r2SCAN+rVV10 predicts that (CO₂)(TeF₆) [P2/m, No. 10] has a total magnetic moment per atom of 0.00 Bohr magnetons per atom.

DFT-r2SCAN predicts that NaSrSb [P6̄2m, No. 189] has a total magnetic moment per atom of 0.00 Bohr magnetons per atom.

DFT-r2SCAN predicts that Nb₃Re₂N₆ [P6̄m2, No. 187] has a total magnetic moment per atom of 0.00 Bohr magnetons per atom.

r2SCAN+rVV10 predicts that Na3Bi2SbSe6 [C2/m] has a total magnetic moment per atom of 0.00 Bohr magnetons per atom.